aqueous [VO(NH3)(H2O)4]²⁺, octahedral, doublet | B3LYP-D4/C-PCM with 12 explicit outer waters | d_av(V–N_ammine) 2.121 angstrom | mean V–O(oxido) bond length 1.587 angstrom | mean vanadium–oxygen distance for inner-sphere water ligands 2.097 angstrom | number of hydrogen bonds donated to outer-sphere water molecules 9 | count of accepted hydrogen bonds from outer-sphere water 2